gas-phase reaction Nb(SiMe3)Cl4 → NbCl4 + SiMe3 by a collision-limit estimate on ωB97M-V//PBE0-D3(BJ) (remark: not checked against measurements) => upper-bound log10 k(p→∞) at 200 °C, with k in s⁻¹ 1.9, upper-bound log10 k(p→∞) at 300 °C, with k in s⁻¹ 4.8, upper-bound log10 k(p→∞) at 400 °C, with k in s⁻¹ 6.9
initial complex formed between AlCl₃ and SiCl₂ in the gas phase en route to the insertion product Al(SiCl₃)Cl₂, spin singlet by PBE0-D3(BJ)//ωB97X-D3(BJ) (remark: not checked against measurements) => relative enthalpy ΔH at 298 K (isolated reactants taken as zero) -95.4 kJ mol⁻¹
4H-SiC substrate with its polar faces covered by nitrided SiO₂, C atom (bonded to 4 Si at 1.78 to 1.88 Å; 3.5 Å from the defect's centre; 1.6 Å into the 4H-SiC from the interface at the Si face (0001) of 4H-SiC) at interstitial H (charge +1; 1.6 Å into the amorphous SiO2 from the interface at the Si face (0001) of 4H-SiC) in a stack by HSE06 (remark: one small model of the interface) => net charge on C from ground-state IAO population analysis -1.09 e
α-cristobalite SiO₂(101) surface with 4.9 single silanol groups per nm², band of the Si-O stretch of OH bonded to Si (mixed with the bend of OH bonded to Si; motion of the slab's own bonds; 5 modes per cell) at the reacting site before the step O-H* + Hf(OMe)4 → O-Hf(OMe)3* + MeOH, cell area 1.6 nm² by r²SCAN+rVV10 (remark: not checked against measurements) => per-cell infrared absorption intensity for light polarized normal to the surface 470 km/mol
CH₃CH(CH₃)NCHCH₃* → CH₃CH(CH₃)NCCH₃* + H* on Ni/Si-terminated NiSi(111) by harmonic transition-state theory on RPBE//rev-vdW-DF2 => log10 of the rate constant of the forward reaction in s⁻¹ at 200 °C 9.4, log10 of the rate constant of the forward reaction in s⁻¹ at 300 °C 10.1, log10 of the rate constant of the forward reaction in s⁻¹ at 400 °C 10.6, common logarithm of the rate constant of the back reaction in s⁻¹ per site, at 300 °C and unit coverages 6.2, reactive sticking coefficient at 300 °C (log10) -3.3
RhB (P6₃/mmc) by PBEsol (remark: not checked against measurements) => squared Drude plasma frequency (ħω_p)² along a 20.6 eV², c-axis Drude plasma energy squared 28.2 eV²
an extra Ru atom in amorphous SiO2 with one OH group to six Si, Fermi level at mid-gap by r2SCAN (remark: not checked against measurements; the glass is a bond-switching model) => q of the most stable charge state 1 e
CuAu-ordered Ga₀.₅Al₀.₅As, carbon-for-aluminum substitution, ordered phase of the alloy by G0W0@r²SCAN + r²SCAN relaxation energies (remark: not converged with the cell's size; not checked against measurements) => transition level ε(+1/0) measured from the VBM 1.40 eV, transition level ε(0/−1) measured from the VBM 1.58 eV
a-InGaZnO₄, O atom (bonded to 2 In, 1 Ga and 1 Zn; 3.46 Å from the defect) at an O vacancy holding one H (charge -1; as H on metal; the missing O was bonded to 2 In, 1 Ga and 1 Zn; nearest metals In at 1.6 Å, In at 2.0 Å, Zn at 2.2 Å, Ga at 3.3 Å and Ga at 3.4 Å) by HSE06 on r²SCAN geometries (remark: such values missed their lab check; a learned potential made the glass; metals trap two of the electrons, and in HSE06 such forms are almost never as stable as charge +1) => C_Q (e²qQ/h) of ¹⁷O -2.35 MHz
a-InGaZnO (In:Ga:Zn = 5:1:3) with one O atom replaced by F, O site originally coordinated by Ga (1.85 Å) and two Zn (1.94 and 1.95 Å) by HSE06 (remark: a learned potential made the glass; not checked against measurements; one site in one model) => transition level ε(+1/−1) measured down from the CBM -0.61 eV
BHF* dissociation to BH* + F* at the (111) surface of molybdenum by harmonic transition-state theory on RPBE//rev-vdW-DF2 => log10 of the rate constant of the forward reaction in s⁻¹ at 200 °C 9.7, log10 of the rate constant of the forward reaction in s⁻¹ at 300 °C 10.3, log10 of the rate constant of the forward reaction in s⁻¹ at 400 °C 10.7, common logarithm of the rate constant of the back reaction in s⁻¹ per site, at 300 °C and unit coverages 4.3
non-crystalline In–Ga–Zn oxide with [In]:[Ga]:[Zn] = 3:2:1, Ga atom (bonded to 4 O; 3.70 Å from the defect) at an O vacancy (charge +2; the missing O was bonded to 3 In and 1 Ga; nearest metals In at 2.1 Å, In at 2.5 Å, In at 2.5 Å, Ga at 2.8 Å and Ga at 3.7 Å) by LAK on r²SCAN geometries (remark: such values missed their lab check; a learned potential made the glass) => ⁷¹Ga quadrupole coupling C_Q (eQV_zz/h) -19.5 MHz
interface of fcc Rh and C11b WSi₂ with Rh(111) ∥ WSi₂(110), bottom layer first, 3 lower to 1 upper surface cells, strain at most 1.7%, close-packed rows parallel by r2SCAN (remark: an idealized interface) => d_int between the lower Rh and the upper WSi₂ 2.12 angstrom, d_min(Rh–Si) across the lower Rh/upper WSi₂ interface 2.33 angstrom, d_min(Rh–W) across the lower Rh/upper WSi₂ interface 2.65 angstrom
an isolated pair of neutral N and Pd atoms, lowest electronic state found, relative to the separate atoms by scalar-relativistic PBE0 (remark: not checked against measurements) => interaction energy at a separation of 1.6 Å -1.559 eV
the gas-phase dissociation SnCl2(OiPr)⁻ → SnCl2⁻ + OiPr by ωB97M-V//ωB97X-D3(BJ) (remark: not checked against measurements) => ΔE of dissociation at 0 K 3.64 eV
gaseous IrMeF3⁻, triplet, anion of: trifluoro(methyl)iridium by PBE0-D3(BJ)//ωB97X-D3(BJ) (remark: the singlet is spin-contaminated, so the true gap is probably about twice this) => singlet energy relative to the triplet (without ZPE) 0.38 eV
freestanding (0001)-oriented film of wurtzite AlN (P63mc, 6 cation layers thick), 2×2 slab, F⁻ on the positive side and H⁺ on the negative side, each at a coverage of 3 per 33 Å² by r²SCAN+rVV10 (remark: not checked against measurements) => average Bader charge per cation in cation layer 1 from the P+ surface 2.44 e, average Bader charge per cation in cation layer 2 from the P+ surface 2.41 e, average Bader charge per cation in cation layer 3 from the P+ surface 2.41 e, average Bader charge per cation in cation layer 4 from the P+ surface 2.41 e, average Bader charge per cation in cation layer 5 from the P+ surface 2.41 e, average Bader charge per cation in cation layer 6 from the P+ surface 2.41 e
hydroxylated α-Al2O3(0001), with 15.3 bridging OH per nm², band of the O-H stretch of OH bonded to two Al (the higher in wavenumber of 2 such; 2 modes per cell) at the reacting site before the step O-H* + O-HfCl3* → (O)2HfCl2* + HCl (earlier: HfCl4 binds at O-H and loses Cl as HCl), 1.4 nm² cell by r²SCAN+rVV10 => mean bond length ⟨r⟩ of the stretching bonds 0.958 angstrom, Cartesian IFC between the bonded atoms in the bond direction 51.1 eV/Å²
gas-phase reaction SiMe3(nPr) → SiHMe3 + propene by ωB97M(2)//PBE0-D3(BJ) (remark: not checked against measurements) => enthalpy of reaction at 298 K 118.3 kJ mol⁻¹
heavily doped GaAs (F-43m) with 1.56% substitution of Ga by Sn ([Sn] = 3.4×10²⁰ cm⁻³), periodically repeated neutral dopants, lattice constants fixed at the undoped r2SCAN values, no SOC by TASK on r²SCAN geometries (remark: the same calculation in HSE06 missed its lab check; the sampled k-points may miss some valleys) => m*_opt (electrons) 0.191 m0, unscreened free-carrier plasma energy 1.58 eV
a free-standing (100) film of 8 cation layers cut from tetragonal (P42/nmc) ZrO2, indexed on a 3.6 × 3.6 × 5.2 Å cell, with 3 HCl taken up on each face per 37 Å² cell by one-shot HSE06 on r²SCAN+rVV10 orbitals and geometries (remark: not checked against measurements; some molecules are loosely bound and turn easily; sensitive to the arrangement of H; the k-mesh can miss a band edge) => ionisation energy (mean of both faces) 8.52 eV, depth of the conduction band minimum below the vacuum level, averaged over both faces 3.36 eV, calculated VBM–CBM gap (counting any surface states) 5.16 eV
vacancy-compensated Sm-doped HfO₂ (monoclinic, P21/c) with 6.25% Sm on cation sites and 1.56% vacancies on O sites, unstressed, disorder represented by a single Hf₃₀Sm₂O₆₃ quasirandom cell by r2SCAN (remark: not checked against measurements) => smallest of the three pseudocubic lattice parameters 5.160 angstrom, intermediate edge length of the pseudocubic cell 5.196 angstrom, longest pseudocubic lattice constant 5.332 angstrom
clean m-HfO₂(1̄11), etch step CF3I(g) → CF3 (on 1 Hf and 1 O) + I (on 2 Hf) (CF3I breaking its C-I bond), 1.31 nm² surface cell by transition-state theory on ωB97M-V//r²SCAN+rVV10 (remark: not checked against measurements) => log10 r (r in s⁻¹ per free site) from the gas phase at 1 Torr, 25 °C -25.0, log10 r (r in s⁻¹ per free site) from the gas phase at 1 Torr, 250 °C -13.8, log10 r (r in s⁻¹ per free site) from the gas phase at 1 Torr, 600 °C -7.6, log10 of the rate constant (s⁻¹) from the adsorbed state at 25 °C -24.7, log10 of the rate constant (s⁻¹) from the adsorbed state at 250 °C -8.6, log10 of the rate constant (s⁻¹) from the adsorbed state at 600 °C 0.0
Ru(0001)-(2×2) with 0.25 ML of O in hcp sites, C atom (bonded to O and Ru, and to 3 Ru of the surface; one of 2 alike) of intact adsorbed RuCpEt(CO)2, adsorption density 0.99 nm⁻² by r²SCAN ΔSCF on r²SCAN+rVV10 geometries (remark: its lab check passed, but had no case like this; at best metastable, as a reacted form is lower) => EB(C 1s) (EF = 0, calibrated to one experimental line) 285.48 eV